{"compound": "reaction Ru(PhEt)(chd)* → Ru(chd)* + PhEt* on Ru(0001) precovered with 7.5 CO per nm²", "system": "1.59 nm² cell, PhEt: ethylbenzene, chd: 1,3-cyclohexadiene", "method": "RPBE//rev-vdW-DF2", "remark": "the clean surface's value is doubtful; DFT didn't follow the whole path; the saddle is mainly another motion than the bond's breaking", "coverage-induced shift of the transition-state energy from its clean-surface value, both relative to the gas phase [eV]": 1.28}
{"compound": "reaction Rh(EtCp)(chd)* + O* → Rh(cyclo[C(CHCH3)CHCHCHCH])(chd)* + OH* on Rh(111) precovered with 7.6 O per nm²", "system": "1.57 nm² cell, chd: 1,3-cyclohexadiene", "method": "rev-vdW-DF2", "remark": "this method missed its lab check on clean surfaces' barriers; the layer has a lower arrangement that the search missed; the layer rearranges into a lower form than its reference; the search may have missed a lower arrangement of the layer; it binds differently on the clean surface; the clean surface's cell may differ in width", "coverage-induced shift of the transition-state energy from its clean-surface value, both relative to the gas phase [eV]": 0.96}
{"compound": "reaction Cu(P(CH3)3)(acac)* → Cu(acac)* + P(CH3)3* on Al-terminated θ-CuAl2(001) precovered with 2.7 CH3CH(CH2)CH3 per nm²", "system": "1.83 nm² cell, acac: acetylacetonate", "method": "rev-vdW-DF2", "remark": "this method missed its lab check on clean surfaces' barriers; the saddle has no imaginary mode on a rigid slab; the surface itself rearranges; the search may have missed a lower arrangement of the layer; the clean surface's value is doubtful; further bonds break past the saddle", "coverage-induced shift of the transition-state energy from its clean-surface value, both relative to the gas phase [eV]": 0.32}
{"compound": "Si3H8* → SiH3SiH2* + SiH3* on Si-terminated TaSi2(10-12) with 3.9 N(CH3)2 nm⁻² preadsorbed", "system": "simulation cell of 1.53 nm² in the surface plane", "method": "r2SCAN+rVV10//rev-vdW-DF2", "remark": "the same calculation in rev-vdW-DF2 missed its lab check on clean surfaces' barriers; the surface itself rearranges; the layer rearranges into a higher form than its reference, and a lower one may exist; only an estimate, as no saddle converged; it binds differently on the clean surface; the clean surface's value is doubtful", "coverage-induced shift of the transition-state energy from its clean-surface value, both relative to the gas phase [eV]": 1.83}
{"compound": "the reaction Ni(CO)4* → Ni(CO)3* + CO* on Al/Ni-terminated NiAl(110) precovered with 5.3 CH3 per nm²", "system": "0.94 nm² cell", "method": "rev-vdW-DF2", "remark": "this method missed its lab check on clean surfaces' barriers; the clean surface was searched harder than the layer; the clean surface's value is doubtful", "coverage-induced shift of the transition-state energy from its clean-surface value, both relative to the gas phase [eV]": 0.24}
{"compound": "surface reaction SiH3Cl_ad → SiH2Cl_ad + H_ad on Si-terminated WSi2(112) (tetragonal phase) in the presence of 16.9 coadsorbed F per nm²", "system": "simulation cell of 1.24 nm² in the surface plane", "method": "RPBE//rev-vdW-DF2", "remark": "the layer has a lower arrangement that the search missed; the barrier may be too high, as the path starts above the reactants' lowest state; the surface itself rearranges; the layer rearranges into a higher form than its reference, and a lower one may exist; may include a further rebuilding of the surface; the clean surface's value is doubtful", "coverage-induced shift of the transition-state energy from its clean-surface value, both relative to the gas phase [eV]": 2.92}
{"compound": "surface reaction CH3OH(ads) → CH2OH(ads) + H(ads) on Ir(111) precovered with 1.9 ethylcyclopentadienyl groups per nm²", "system": "simulation cell of 1.61 nm² in the surface plane", "method": "r2SCAN+rVV10//rev-vdW-DF2", "remark": "the same calculation in rev-vdW-DF2 missed its lab check on clean surfaces' barriers; it binds differently on the clean surface; the clean surface's cell may differ in width", "coverage-induced shift of the transition-state energy from its clean-surface value, both relative to the gas phase [eV]": 0.16}
{"compound": "fragmentation of surface-bound SiH3N(CH3)2 into N(CH3)2 and SiH3 adsorbates on Si-terminated Mo3Si(110) after preadsorption of 8.9 × 10¹⁴ Cl atoms/cm²", "system": "simulation cell of 1.35 nm² in the surface plane", "method": "RPBE//rev-vdW-DF2", "remark": "the surface itself rearranges; the layer rearranges into a higher form than its reference, and a lower one may exist; it binds differently on the clean surface", "coverage-induced shift of the transition-state energy from its clean-surface value, both relative to the gas phase [eV]": 4.04}
{"compound": "N2H4(ad) → 2 NH2(ad) on Mo(110) (C6H6 precoverage: 1.7 nm⁻²)", "system": "simulation cell of 1.75 nm² in the surface plane", "method": "r2SCAN+rVV10//rev-vdW-DF2", "remark": "the same calculation in rev-vdW-DF2 missed its lab check on clean surfaces' barriers; the clean surface's cell may differ in width", "coverage-induced shift of the transition-state energy from its clean-surface value, both relative to the gas phase [eV]": 0.32}
{"compound": "the reaction Si3H8* → SiH3SiH2SiH2* + H* on Si-terminated PtSi(011) (axes b < a < c) precovered with 15.8 Si per nm²", "system": "1.58 nm² cell", "method": "RPBE//rev-vdW-DF2", "remark": "the search may have missed a lower arrangement of the layer; the clean surface was searched harder than the layer", "coverage-induced shift of the transition-state energy from its clean-surface value, both relative to the gas phase [eV]": 0.34}
{"compound": "the reaction Si3H8* + Cl* → SiH3SiH2SiH2* + HCl* on Ni/Si-terminated NiSi(111) precovered with 6.9 Cl per nm²", "system": "1.16 nm² cell", "method": "rev-vdW-DF2", "remark": "this method missed its lab check on clean surfaces' barriers; the surface itself rearranges; it binds differently on the clean surface", "coverage-induced shift of the transition-state energy from its clean-surface value, both relative to the gas phase [eV]": 0.81}
{"compound": "AlCl3* dissociation to AlCl2* + Cl* on the Al/Rh termination of RhAl(110), Cl-precovered at 5.9 nm⁻²", "system": "simulation cell of 1.01 nm² in the surface plane", "method": "RPBE//rev-vdW-DF2", "remark": "the saddle has no imaginary mode on a rigid slab; the layer rearranges into a higher form than its reference, and a lower one may exist", "coverage-induced shift of the transition-state energy from its clean-surface value, both relative to the gas phase [eV]": 1.90}
{"compound": "reaction Mo((CH3)3CN)2(N(CH3)2)2* → Mo(CH3C(CH2)(CH3)N)((CH3)3CN)(N(CH3)2)2* + H* on Si-terminated tetragonal MoSi2(112) precovered with 3.6 I per nm²", "system": "simulation cell of 1.65 nm² in the surface plane", "method": "rev-vdW-DF2", "remark": "this method missed its lab check on clean surfaces' barriers; the barrier may be too high, as the path starts above the reactants' lowest state; it binds differently on the clean surface", "coverage-induced shift of the transition-state energy from its clean-surface value, both relative to the gas phase [eV]": 0.55}
{"compound": "SiH3Cl(ads) → SiH2Cl(ads) + H(ads) over Si-precovered (14.4 per nm²) Ru/Si-terminated RuSi(110) of the CsCl type", "system": "simulation cell of 0.97 nm² in the surface plane", "method": "rev-vdW-DF2", "remark": "this method missed its lab check on clean surfaces' barriers; it binds differently on the clean surface", "coverage-induced shift of the transition-state energy from its clean-surface value, both relative to the gas phase [eV]": 1.77}
{"compound": "Ti(CH3)Cl3* dissociation to Ti(CH3)Cl2* + Cl* on the (110) face of Al-terminated Al3Ti carrying 3.6 CH3CH(CH2)CH3 per nm²", "system": "simulation cell of 1.4 nm² in the surface plane", "method": "r2SCAN+rVV10//rev-vdW-DF2", "remark": "the same calculation in rev-vdW-DF2 missed its lab check on clean surfaces' barriers; the barrier may be too high, as the path starts above the reactants' lowest state; the clean surface was searched harder than the layer; DFT didn't follow the whole path; it binds differently on the clean surface", "coverage-induced shift of the transition-state energy from its clean-surface value, both relative to the gas phase [eV]": 2.17}
{"compound": "reaction IrF2* + H* → IrF* + HF* on Si-terminated IrSi(011) (axes b < a < c) precovered with 10.2 F per nm²", "system": "simulation cell of 1.57 nm² in the surface plane", "method": "optB88-vdW//rev-vdW-DF2", "remark": "the same calculation in rev-vdW-DF2 missed its lab check on clean surfaces' barriers; the layer has a lower arrangement that the search missed; the surface itself rearranges; the search may have missed a lower arrangement of the layer; may include a further rebuilding of the surface; the clean surface's value is doubtful", "coverage-induced shift of the transition-state energy from its clean-surface value, both relative to the gas phase [eV]": 1.36}
{"compound": "reaction Co(tmeda)Cl2* → Co(CH3N(CH3)CH2CHN(CH3)CH3)Cl2* + H* on Si-terminated CoSi2(111) precovered with 8.1 Cl per nm²", "system": "1.49 nm² cell, tmeda: tetramethylethylenediamine", "method": "r2SCAN+rVV10//rev-vdW-DF2", "remark": "the same calculation in rev-vdW-DF2 missed its lab check on clean surfaces' barriers; the barrier may be far too high, as the path may not begin at the reactant's lowest pose; the surface itself rearranges; the clean surface was searched harder than the layer; it binds differently on the clean surface; the clean surface's value is doubtful", "coverage-induced shift of the transition-state energy from its clean-surface value, both relative to the gas phase [eV]": 2.37}
{"compound": "bond scission step Co(CH2CHCH2)(CO)3* → Co(CH2CHCH)(CO)3* + H* on the Co/Si-terminated (100) facet of CoSi decorated with Co adatoms at 20.5 nm⁻²", "system": "simulation cell of 1.56 nm² in the surface plane", "method": "RPBE//rev-vdW-DF2", "remark": "may include the slab's own magnetism; the clean surface was searched harder than the layer; DFT didn't follow the whole path; the clean surface's value is doubtful; it binds differently on the clean surface", "coverage-induced shift of the transition-state energy from its clean-surface value, both relative to the gas phase [eV]": -0.54}
{"compound": "Si3H8* → SiH3SiH2SiH2* + H* on Si-terminated C54-TiSi2(111) with preadsorbed C6H6 at 1.7 nm⁻²", "system": "simulation cell of 1.82 nm² in the surface plane", "method": "rev-vdW-DF2", "remark": "this method missed its lab check on clean surfaces' barriers; the saddle is mainly another motion than the bond's breaking; the clean surface's cell may differ in width", "coverage-induced shift of the transition-state energy from its clean-surface value, both relative to the gas phase [eV]": -0.34}
{"compound": "reaction Ti(N(CH3)2)2Cl2* → Ti(CH3NCH2)(N(CH3)2)Cl2* + H* on Al-terminated γ-TiAl(110) precovered with 3.7 CH3CH(CH2)CH3 per nm²", "system": "simulation cell of 1.37 nm² in the surface plane", "method": "RPBE//rev-vdW-DF2", "remark": "the barrier may be too high, as the path starts above the reactants' lowest state; the surface itself rearranges; the layer rearranges into a higher form than its reference, and a lower one may exist; may include a further rebuilding of the surface; it binds differently on the clean surface", "coverage-induced shift of the transition-state energy from its clean-surface value, both relative to the gas phase [eV]": 2.54}
{"compound": "Ni(CH2CHCH2)2* → Ni(CH2CHCH2)(CH2CCH2)* + H* on Ni-precovered, Si-terminated NiSi2(111) (15.6 Ni/nm²)", "system": "simulation cell of 1.15 nm² in the surface plane", "method": "r2SCAN+rVV10//rev-vdW-DF2", "remark": "the same calculation in rev-vdW-DF2 missed its lab check on clean surfaces' barriers; it binds differently on the clean surface", "coverage-induced shift of the transition-state energy from its clean-surface value, both relative to the gas phase [eV]": -0.22}
{"compound": "the reaction AlI* → Al* + I* on Al-terminated Al3Ta(110) precovered with 17.2 Al per nm²", "system": "1.4 nm² cell", "method": "optB88-vdW//rev-vdW-DF2", "remark": "the same calculation in rev-vdW-DF2 missed its lab check on clean surfaces' barriers; the surface itself rearranges; the clean surface's value is doubtful", "coverage-induced shift of the transition-state energy from its clean-surface value, both relative to the gas phase [eV]": 0.16}